Relaxed structures from a DFT study of Ti(CH3CH(CH2)O)(CH3CH(CH3)O)3 adsorbed on Si/Ti-terminated C54-TiSi2(131) (axes a < b < c)

They can include metastable forms and reference structures, such as a clean host or a free molecule. Learned potentials proposed many of the starting structures, and made any amorphous part.

A slab (C12H27O4Si80Ti41), relaxed in rev-vdW-DF2 with the first 60 atoms held:
164
Lattice="15.1954 0 0 -5.8496 12.1247 0 0 0 27.5" pbc="T T F"
Si 11.738 0.119 6.04
Si 14.413 0.924 6
Ti 1.853 1.734 6.02
Si 4.489 2.544 6.04
Si 7.165 3.349 6
Ti 9.801 4.159 6.02
Si 12.437 4.969 6.04
Si -0.084 5.774 6
Ti 2.553 6.584 6.02
Si 5.189 7.394 6.04
Si 7.864 8.199 6
Ti 10.5 9.009 6.02
Si -2.059 9.819 6.04
Si 0.616 10.623 6
Ti 3.252 11.434 6.02
Si 3.791 0.17 6.575
Ti 6.427 0.98 6.595
Si 9.063 1.79 6.615
Si 11.738 2.595 6.575
Ti -0.821 3.405 6.595
Si 1.815 4.215 6.615
Si 4.49 5.019 6.575
Ti 7.126 5.83 6.595
Si 9.763 6.64 6.615
Si -2.758 7.444 6.575
Ti -0.122 8.255 6.595
Si 2.514 9.065 6.615
Si 5.189 9.869 6.575
Ti 7.826 10.679 6.595
Si -4.734 11.49 6.615
Si 10.264 0.332 8.302
Ti 12.9 1.142 8.322
Si 0.341 1.952 8.342
Si 3.016 2.757 8.302
Ti 5.652 3.567 8.322
Si 8.288 4.377 8.342
Si 10.963 5.181 8.302
Ti -1.596 5.992 8.322
Si 1.04 6.802 8.342
Si 3.715 7.606 8.302
Ti 6.351 8.417 8.322
Si 8.988 9.227 8.342
Si -3.533 10.031 8.302
Ti -0.897 10.842 8.322
Si 1.74 11.652 8.342
Ti 2.279 0.388 8.898
Si 4.915 1.198 8.918
Si 7.59 2.002 8.878
Ti 10.226 2.812 8.898
Si 12.862 3.623 8.918
Si 0.342 4.427 8.878
Ti 2.978 5.237 8.898
Si 5.614 6.048 8.918
Si 8.289 6.852 8.878
Ti 10.925 7.662 8.898
Si -1.634 8.473 8.918
Si 1.041 9.277 8.878
Ti 3.677 10.087 8.898
Si 6.313 10.898 8.918
Si 8.988 11.702 8.878
Si 14.044 2.159 10.619
Si 6.8 4.598 10.625
Si -0.434 6.99 10.609
Si 7.498 9.446 10.603
Ti 10.152 10.252 10.621
Si 0.263 11.855 10.638
Ti 8.724 0.558 10.653
Si 11.352 1.374 10.673
Ti 1.47 2.97 10.702
Si 4.11 3.799 10.7
Ti 9.429 5.418 10.664
Si 12.064 6.21 10.688
Ti 2.183 7.813 10.665
Si 4.824 8.659 10.678
Si -2.407 11.056 10.678
Si 3.457 1.399 11.157
Ti 6.089 2.218 11.169
Si 11.374 3.875 11.168
Si 4.145 6.292 11.174
Ti 6.77 7.072 11.205
Si -3.107 8.705 11.215
Ti -0.469 9.466 11.249
Si 2.126 10.313 11.243
Si 4.832 11.149 11.171
Si 0.717 0.607 11.293
Si 8.664 3.056 11.253
Ti -1.176 4.62 11.265
Si 1.435 5.454 11.287
Si 9.372 7.902 11.277
Ti 7.453 11.923 11.273
Ti 12.475 2.415 12.847
Si 8.617 10.389 12.823
Si -3.842 11.231 12.756
Si 7.227 0.796 12.91
Si 9.953 1.593 12.899
Ti 5.285 4.866 12.884
Si 7.895 5.603 12.943
Si 10.702 6.446 12.905
Ti -1.935 7.172 12.865
Si 3.473 8.85 12.888
Ti 5.99 9.686 12.889
Si -0.075 3.086 13.041
Si 2.668 4.025 13.035
Si 0.632 7.942 12.965
Ti -1.288 12.088 13.091
Si 4.559 2.522 13.265
Ti 9.887 4.086 13.437
Si 0.816 10.44 13.369
Ti 3.313 11.35 13.427
Si 11.714 0.003 13.498
Si 7.227 3.259 13.483
Si 0.013 5.587 13.534
Ti 2.676 6.507 13.458
Si 5.317 7.294 13.538
Si 7.894 8.038 13.461
Si -1.941 9.583 13.473
Si 14.349 0.801 13.587
Ti 1.998 1.561 13.561
Si 12.532 4.825 13.557
Ti 10.554 8.987 13.649
O 4.386 0.137 15.12
Ti -3.037 11.015 15.302
O 1.736 0.717 15.358
H 5.608 1.754 15.426
C 14.511 0.418 15.483
O -4.64 9.656 15.515
H 8.699 11.451 15.602
H 9.746 6.989 15.863
H 1 11.741 15.922
H 13.605 0.783 15.993
C 5.143 0.954 16.04
H -0.6 8.301 15.961
C 0.545 1.05 16.123
H 0.446 2.153 16.078
H 11.474 7.262 16.217
H 8.051 8.863 16.231
H 3.48 2.24 16.598
C 10.45 7.447 16.577
C 6.265 0.155 16.684
C 10.167 8.939 16.722
O -2.275 10.226 16.759
C -0.45 8.644 16.996
H 0.337 9.411 16.994
C 4.248 1.615 17.075
C 8.701 9.183 17.061
H 6.941 0.84 17.22
H 8.497 10.238 17.281
H 0.014 11.55 17.397
H 10.327 6.943 17.548
H -4.399 9.355 17.526
C 0.734 0.642 17.58
H -0.104 7.785 17.593
H -2.485 8.351 17.574
C -1.756 9.183 17.57
H 3.757 0.855 17.7
H 4.862 2.257 17.725
H -4.885 11.693 17.658
H 8.432 8.592 17.95
H 1.552 1.208 18.046
H -0.188 0.837 18.146
C -1.615 9.689 19.004
H -0.874 10.499 19.065
H -2.578 10.074 19.373
H -1.291 8.872 19.665

A slab (C12H27O4Si80Ti41), relaxed in rev-vdW-DF2 with the first 60 atoms held:
164
Lattice="15.1954 0 0 -5.8496 12.1247 0 0 0 27.5" pbc="T T F"
Si 11.738 0.119 6.04
Si 14.413 0.924 6
Ti 1.853 1.734 6.02
Si 4.489 2.544 6.04
Si 7.165 3.349 6
Ti 9.801 4.159 6.02
Si 12.437 4.969 6.04
Si -0.084 5.774 6
Ti 2.553 6.584 6.02
Si 5.189 7.394 6.04
Si 7.864 8.199 6
Ti 10.5 9.009 6.02
Si -2.059 9.819 6.04
Si 0.616 10.623 6
Ti 3.252 11.434 6.02
Si 3.791 0.17 6.575
Ti 6.427 0.98 6.595
Si 9.063 1.79 6.615
Si 11.738 2.595 6.575
Ti -0.821 3.405 6.595
Si 1.815 4.215 6.615
Si 4.49 5.019 6.575
Ti 7.126 5.83 6.595
Si 9.763 6.64 6.615
Si -2.758 7.444 6.575
Ti -0.122 8.255 6.595
Si 2.514 9.065 6.615
Si 5.189 9.869 6.575
Ti 7.826 10.679 6.595
Si -4.734 11.49 6.615
Si 10.264 0.332 8.302
Ti 12.9 1.142 8.322
Si 0.341 1.952 8.342
Si 3.016 2.757 8.302
Ti 5.652 3.567 8.322
Si 8.288 4.377 8.342
Si 10.963 5.181 8.302
Ti -1.596 5.992 8.322
Si 1.04 6.802 8.342
Si 3.715 7.606 8.302
Ti 6.351 8.417 8.322
Si 8.988 9.227 8.342
Si -3.533 10.031 8.302
Ti -0.897 10.842 8.322
Si 1.74 11.652 8.342
Ti 2.279 0.388 8.898
Si 4.915 1.198 8.918
Si 7.59 2.002 8.878
Ti 10.226 2.812 8.898
Si 12.862 3.623 8.918
Si 0.342 4.427 8.878
Ti 2.978 5.237 8.898
Si 5.614 6.048 8.918
Si 8.289 6.852 8.878
Ti 10.925 7.662 8.898
Si -1.634 8.473 8.918
Si 1.041 9.277 8.878
Ti 3.677 10.087 8.898
Si 6.313 10.898 8.918
Si 8.988 11.702 8.878
Si 14.049 2.142 10.62
Si 6.795 4.612 10.634
Si -0.436 7.009 10.604
Si 7.505 9.416 10.636
Si 0.231 11.871 10.63
Ti 8.718 0.559 10.687
Si 11.372 1.37 10.687
Ti 1.476 2.968 10.675
Si 4.117 3.8 10.68
Ti 9.44 5.396 10.672
Si 12.096 6.215 10.651
Ti 2.164 7.83 10.673
Si 4.8 8.65 10.678
Ti 10.119 10.25 10.675
Si -2.441 11.078 10.686
Si 3.45 1.443 11.174
Ti 6.072 2.224 11.199
Si 11.409 3.862 11.192
Ti -1.152 4.629 11.172
Si 4.117 6.277 11.16
Si 9.443 7.87 11.224
Si -3.086 8.717 11.181
Ti -0.475 9.491 11.185
Si 2.093 10.326 11.244
Si 4.839 11.14 11.168
Ti 7.482 11.894 11.242
Si 0.716 0.605 11.288
Si 8.666 3.046 11.278
Si 1.41 5.454 11.262
Ti 6.729 7.076 11.396
Si 10.725 6.401 12.842
Ti -1.945 7.21 12.844
Si 3.376 8.85 12.847
Si 9.99 1.604 12.918
Ti 12.542 2.37 12.891
Si 2.762 3.983 12.913
Ti 5.277 4.846 12.9
Ti 5.947 9.667 12.876
Si -3.8 11.229 12.883
Ti -1.296 12.085 12.895
Si 7.162 0.766 12.985
Si -0.082 3.151 12.96
Si 7.962 5.566 13.01
Si 0.597 8.026 12.967
Si 8.624 10.452 13.061
Ti 1.964 1.633 13.435
Ti 2.594 6.48 13.405
Ti 3.321 11.367 13.409
Si 14.503 0.794 13.536
Si 4.628 2.418 13.526
Si 7.17 3.197 13.485
Si 12.687 4.814 13.471
Si -0.004 5.625 13.479
Si 8.033 8.101 13.461
Si -1.85 9.636 13.479
Si 0.684 10.493 13.481
Si 6 12.106 13.49
Ti 9.936 4.125 13.588
Ti 10.665 8.823 13.615
Si 5.096 7.303 13.665
H 5.58 9.652 14.892
O 7.759 7.762 15.18
C 5.495 8.548 15.158
Ti 9.383 6.564 15.36
O 10.083 4.663 15.487
O 10.581 8.13 15.511
H 4.563 8.548 15.75
H 9.648 1.955 15.891
H 12.063 2.735 15.977
C 6.685 8.217 16.038
H -3.065 10.383 16.022
H 7.411 10.25 16.188
H -2.023 8.011 16.28
H -4.788 10.611 16.45
H 8.35 2.959 16.587
C 9.4 2.656 16.706
C 10.331 3.858 16.68
H 12.458 4.329 16.663
H 6.434 7.364 16.689
C -3.855 10.101 16.736
C 11.795 3.458 16.765
C -4.05 8.595 16.775
C 7.179 9.404 16.855
H -2.974 6.742 17.105
C -2.773 7.823 17.064
O 8.93 6.393 17.15
H 8.088 9.146 17.418
H 10.09 4.527 17.518
H 10.386 8.348 17.535
H 6.403 9.725 17.567
H 9.507 2.121 17.663
H 11.983 2.985 17.742
H 6.622 5.229 17.662
H -3.555 10.461 17.732
H -2.353 8.134 18.033
C 8.3 6.394 18.413
H 7.85 4.268 18.52
C 7.316 5.229 18.515
H 7.727 7.338 18.522
H 6.728 5.303 19.443
H 10.044 7.2 19.443
H 9.922 5.423 19.495
C 9.343 6.358 19.531
H 8.851 6.421 20.513

A slab (C12H27O4Si80Ti41), relaxed in rev-vdW-DF2 with the first 60 atoms held:
164
Lattice="15.1954 0 0 -5.8496 12.1247 0 0 0 27.5" pbc="T T F"
Si 11.738 0.119 6.04
Si 14.413 0.924 6
Ti 1.853 1.734 6.02
Si 4.489 2.544 6.04
Si 7.165 3.349 6
Ti 9.801 4.159 6.02
Si 12.437 4.969 6.04
Si -0.084 5.774 6
Ti 2.553 6.584 6.02
Si 5.189 7.394 6.04
Si 7.864 8.199 6
Ti 10.5 9.009 6.02
Si -2.059 9.819 6.04
Si 0.616 10.623 6
Ti 3.252 11.434 6.02
Si 3.791 0.17 6.575
Ti 6.427 0.98 6.595
Si 9.063 1.79 6.615
Si 11.738 2.595 6.575
Ti -0.821 3.405 6.595
Si 1.815 4.215 6.615
Si 4.49 5.019 6.575
Ti 7.126 5.83 6.595
Si 9.763 6.64 6.615
Si -2.758 7.444 6.575
Ti -0.122 8.255 6.595
Si 2.514 9.065 6.615
Si 5.189 9.869 6.575
Ti 7.826 10.679 6.595
Si -4.734 11.49 6.615
Si 10.264 0.332 8.302
Ti 12.9 1.142 8.322
Si 0.341 1.952 8.342
Si 3.016 2.757 8.302
Ti 5.652 3.567 8.322
Si 8.288 4.377 8.342
Si 10.963 5.181 8.302
Ti -1.596 5.992 8.322
Si 1.04 6.802 8.342
Si 3.715 7.606 8.302
Ti 6.351 8.417 8.322
Si 8.988 9.227 8.342
Si -3.533 10.031 8.302
Ti -0.897 10.842 8.322
Si 1.74 11.652 8.342
Ti 2.279 0.388 8.898
Si 4.915 1.198 8.918
Si 7.59 2.002 8.878
Ti 10.226 2.812 8.898
Si 12.862 3.623 8.918
Si 0.342 4.427 8.878
Ti 2.978 5.237 8.898
Si 5.614 6.048 8.918
Si 8.289 6.852 8.878
Ti 10.925 7.662 8.898
Si -1.634 8.473 8.918
Si 1.041 9.277 8.878
Ti 3.677 10.087 8.898
Si 6.313 10.898 8.918
Si 8.988 11.702 8.878
Si 14.043 2.159 10.619
Si 6.8 4.598 10.625
Si -0.434 6.991 10.61
Si 7.498 9.447 10.603
Ti 10.152 10.252 10.621
Si 0.263 11.855 10.638
Ti 8.724 0.558 10.653
Si 11.352 1.374 10.673
Ti 1.47 2.97 10.703
Si 4.11 3.799 10.7
Ti 9.429 5.418 10.665
Si 12.064 6.211 10.688
Ti 2.182 7.813 10.666
Si 4.824 8.659 10.678
Si -2.407 11.056 10.678
Si 3.456 1.398 11.156
Ti 6.089 2.218 11.168
Si 11.374 3.875 11.168
Si 4.145 6.292 11.175
Ti 6.769 7.072 11.205
Si -3.107 8.706 11.216
Ti -0.469 9.466 11.248
Si 2.125 10.313 11.243
Si 4.832 11.149 11.171
Si 0.717 0.606 11.294
Si 8.663 3.056 11.254
Ti -1.176 4.619 11.265
Si 1.435 5.454 11.287
Si 9.372 7.902 11.276
Ti 7.453 11.923 11.273
Ti 12.475 2.415 12.847
Si 8.617 10.389 12.822
Si -3.84 11.231 12.756
Si 7.227 0.796 12.909
Si 9.953 1.593 12.899
Ti 5.285 4.867 12.884
Si 7.895 5.603 12.943
Si 10.701 6.447 12.906
Ti -1.936 7.174 12.866
Si 3.473 8.851 12.887
Ti 5.991 9.686 12.889
Si -0.076 3.086 13.041
Si 2.666 4.026 13.037
Si 0.63 7.944 12.968
Ti -1.287 12.09 13.091
Si 4.555 2.523 13.261
Ti 9.887 4.086 13.436
Si 0.813 10.439 13.37
Ti 3.312 11.35 13.427
Si 11.713 0.003 13.497
Si 7.226 3.26 13.483
Si 0.012 5.588 13.533
Ti 2.675 6.508 13.458
Si 5.317 7.295 13.539
Si 7.895 8.038 13.461
Si -1.936 9.584 13.479
Si 14.349 0.801 13.587
Ti 1.997 1.561 13.561
Si 12.532 4.826 13.556
Ti 10.555 8.989 13.65
O 4.386 0.142 15.121
Ti -3.037 11.022 15.305
O 1.732 0.717 15.359
H 5.57 1.788 15.429
C 14.508 0.416 15.483
O -4.641 9.662 15.514
H 8.696 11.448 15.601
H 9.822 6.98 15.864
H 1.034 11.815 15.876
H 13.602 0.781 15.992
C 5.136 0.968 16.039
H -0.672 8.253 16.032
C 0.541 1.047 16.125
H 0.442 2.15 16.084
H 11.537 7.303 16.244
H 8.065 8.801 16.223
H 3.454 2.209 16.637
C 10.503 7.459 16.587
C 6.288 0.191 16.656
C 10.176 8.943 16.723
O -2.29 10.248 16.777
C -0.481 8.656 17.038
H 0.309 9.415 16.959
C 4.241 1.595 17.096
C 8.703 9.151 17.05
H 6.947 0.884 17.202
H 8.468 10.203 17.253
H 0.069 11.555 17.354
H -4.407 9.38 17.529
C 0.728 0.633 17.581
H 10.378 6.954 17.558
C -1.762 9.241 17.625
H 3.773 0.816 17.716
H 4.849 2.24 17.747
H -0.118 7.833 17.673
H -2.501 8.421 17.693
H -4.9 11.682 17.655
H 8.445 8.567 17.947
H 1.549 1.192 18.049
H -0.194 0.832 18.147
C -1.573 9.814 19.028
H -0.817 10.612 19.033
H -2.519 10.234 19.402
H -1.246 9.024 19.72

A slab (C12H27O4Si80Ti41), relaxed in rev-vdW-DF2 with the first 60 atoms held:
164
Lattice="15.1954 0 0 -5.8496 12.1247 0 0 0 27.5" pbc="T T F"
Si 11.738 0.119 6.04
Si 14.413 0.924 6
Ti 1.853 1.734 6.02
Si 4.489 2.544 6.04
Si 7.165 3.349 6
Ti 9.801 4.159 6.02
Si 12.437 4.969 6.04
Si -0.084 5.774 6
Ti 2.553 6.584 6.02
Si 5.189 7.394 6.04
Si 7.864 8.199 6
Ti 10.5 9.009 6.02
Si -2.059 9.819 6.04
Si 0.616 10.623 6
Ti 3.252 11.434 6.02
Si 3.791 0.17 6.575
Ti 6.427 0.98 6.595
Si 9.063 1.79 6.615
Si 11.738 2.595 6.575
Ti -0.821 3.405 6.595
Si 1.815 4.215 6.615
Si 4.49 5.019 6.575
Ti 7.126 5.83 6.595
Si 9.763 6.64 6.615
Si -2.758 7.444 6.575
Ti -0.122 8.255 6.595
Si 2.514 9.065 6.615
Si 5.189 9.869 6.575
Ti 7.826 10.679 6.595
Si -4.734 11.49 6.615
Si 10.264 0.332 8.302
Ti 12.9 1.142 8.322
Si 0.341 1.952 8.342
Si 3.016 2.757 8.302
Ti 5.652 3.567 8.322
Si 8.288 4.377 8.342
Si 10.963 5.181 8.302
Ti -1.596 5.992 8.322
Si 1.04 6.802 8.342
Si 3.715 7.606 8.302
Ti 6.351 8.417 8.322
Si 8.988 9.227 8.342
Si -3.533 10.031 8.302
Ti -0.897 10.842 8.322
Si 1.74 11.652 8.342
Ti 2.279 0.388 8.898
Si 4.915 1.198 8.918
Si 7.59 2.002 8.878
Ti 10.226 2.812 8.898
Si 12.862 3.623 8.918
Si 0.342 4.427 8.878
Ti 2.978 5.237 8.898
Si 5.614 6.048 8.918
Si 8.289 6.852 8.878
Ti 10.925 7.662 8.898
Si -1.634 8.473 8.918
Si 1.041 9.277 8.878
Ti 3.677 10.087 8.898
Si 6.313 10.898 8.918
Si 8.988 11.702 8.878
Si 14.028 2.171 10.631
Si 6.802 4.567 10.621
Si -0.453 7.04 10.637
Si 4.848 8.639 10.648
Si 7.512 9.434 10.603
Si 0.256 11.841 10.635
Ti 8.721 0.55 10.677
Si 11.355 1.379 10.689
Ti 1.47 2.984 10.688
Si 4.123 3.795 10.687
Ti 9.423 5.393 10.675
Si 12.064 6.224 10.679
Ti 2.188 7.822 10.675
Ti 10.112 10.255 10.671
Si -2.447 11.073 10.676
Si 0.695 0.626 11.243
Si 3.441 1.44 11.167
Ti 6.083 2.195 11.239
Si 11.397 3.867 11.176
Ti -1.176 4.649 11.2
Si 4.16 6.286 11.192
Ti 6.795 7.054 11.171
Si -3.131 8.7 11.159
Si 2.188 10.296 11.223
Si 4.863 11.143 11.178
Ti 7.473 11.916 11.183
Si 8.667 3.03 11.289
Si 1.419 5.471 11.28
Si 9.358 7.879 11.261
Ti -0.516 9.503 11.403
Si 3.476 8.819 12.824
Ti 6.002 9.635 12.839
Si -3.872 11.274 12.844
Si 9.997 1.529 12.901
Ti 12.501 2.386 12.898
Si 2.742 4.031 12.921
Ti 5.294 4.795 12.891
Si 10.71 6.407 12.911
Ti -1.973 7.268 12.899
Ti -1.299 12.089 12.874
Si -0.086 3.192 12.987
Si 7.866 5.577 12.96
Si 0.709 8.001 13.037
Si 8.545 10.451 12.964
Si 7.224 0.756 13.056
Ti 1.924 1.667 13.408
Ti 9.911 4.058 13.438
Ti 10.542 8.905 13.404
Si 14.483 0.793 13.478
Si 4.603 2.404 13.49
Si 7.253 3.219 13.533
Si 12.578 4.843 13.528
Si -0.074 5.626 13.481
Si 5.442 7.238 13.469
Si 7.945 8.051 13.478
Si 0.797 10.537 13.484
Si 6.103 12.062 13.483
Ti 2.69 6.554 13.591
Ti 3.415 11.241 13.593
Si -2.149 9.722 13.653
H -1.673 12.068 14.882
C -1.757 10.961 15.143
O 0.547 10.261 15.217
Ti 2.144 9 15.39
O 2.858 7.104 15.489
O 3.418 10.524 15.469
H -2.693 10.959 15.728
H 2.331 4.4 15.872
H 4.757 5.088 15.942
C -0.581 10.643 16.045
H 5.107 11.537 16.039
H 5.915 0.569 16.274
H 5.542 9.123 16.278
C 4.345 10.906 16.533
H 1.067 5.449 16.564
H 5.227 6.654 16.649
C 2.105 5.107 16.688
C 4.527 5.812 16.74
C 3.08 6.274 16.671
H -0.823 9.764 16.662
C -0.173 11.827 16.911
H 8.983 0.483 17.096
C 5.027 9.668 17.086
O 1.642 8.78 17.156
H 2.869 6.94 17.52
H -0.727 7.686 17.511
H 0.709 11.592 17.52
H 2.187 4.566 17.644
H 4.297 8.999 17.566
C 3.608 11.735 17.569
H -1.001 12.106 17.581
H 4.699 5.316 17.709
H 5.78 9.956 17.836
H 2.833 11.136 18.066
H 4.315 12.095 18.331
H 0.413 6.655 18.407
C -0.082 7.637 18.4
C 0.952 8.761 18.389
H 0.418 9.726 18.509
H -0.717 7.709 19.297
H 2.458 7.664 19.519
H 2.684 9.434 19.533
C 1.934 8.632 19.555
H 1.393 8.692 20.511
